Calculated properties

At the B3LYP-D4/C-PCM with no outer waters level, [Co(HO2)(H2O2)(O2)(H2O)3](aq) (octahedral, quintet, ligand bound by 2 O and 1 OH, protonated at O ×2 and coordinated O; ligand, in any protonation state: peroxide) (remark: a ligand is largely a radical, so the oxidation state is only formal) shows a length of the shortest bond between Co and the ligand's O of 1.982 Å, a longest bond length from Co to the ligand's O of 2.069 Å, a bond length from Co to the ligand's OH of 2.310 Å, a shortest cobalt–water bond length of 2.126 Å and a maximum Co–O distance to coordinated water of 2.176 Å.